First-principles data

[DFT (r2SCAN)] ε-HfH₂: TCR at 300 K = 0.39 % per K, 77 K resistivity = 2.6 uOhm cm, ρ_wire (8 nm, 300 K, best of three axes) = 36 uOhm cm, current-weighted electron mean free path at 300 K = 15 nm, Drude relaxation time at 300 K = 22 fs, electronic thermal conductivity κ_e at 300 K estimated using the Wiedemann-Franz law = 54 W/m·K
[DFT (r2SCAN)] SmPdZn (P-62m): TCR at 300 K = 0.34 % per K, 77 K resistivity = 11 uOhm cm, ρ_wire (8 nm, 300 K, best of three axes) = 46 uOhm cm, current-weighted electron mean free path at 300 K = 3.3 nm, Drude relaxation time at 300 K = 6.3 fs, electronic thermal conductivity κ_e at 300 K estimated using the Wiedemann-Franz law = 13 W/m·K